First-principles data

Within r2SCAN, half-Heusler yttrium platinum bismuthide is found to have a bulk modulus of 97 GPa. Ti4C3N [Pm-3m] (same cell size and shape as Hf4C3N) was studied in PET-MAD-S 1.6 (machine-learned potential), where its bulk modulus equals 120 GPa. ordered Si0.5Ge0.5 [Cm] was studied in GFN1-xTB (tight binding), where its bulk modulus equals 78 GPa. Within SevenNet-l3i5 (machine-learned potential), Al2Mo4CN [P-3m1] is found to have a bulk modulus of 178 GPa. ordered InSb0.5As0.5 [P-4m2] was studied in PET-MAD-S 1.6 (machine-learned potential), where its bulk modulus equals 49 GPa. When ZrGeO4 (I41/a) is measured, the bulk modulus is 238 GPa. ZrGeO4 (zirconium germanate) [Cmmm] was studied in MACE-MPA-0 (machine-learned potential), where its bulk modulus equals 196 GPa. Within PET-OMat-S (machine-learned potential), Hf2ZrV2O10 [R3m] is found to have a bulk modulus of 246 GPa. Within PBE, BiTiLaO6 [P312] is found to have a bulk modulus of 120 GPa.